DFT results

According to r²SCAN, Au7Fe (No. 139) has a mean density of states in a window of roughly ±0.4 eV centred on EF of 0.540 states/eV per atom and a largest atomic spin magnetic moment of 3.310 μ_B.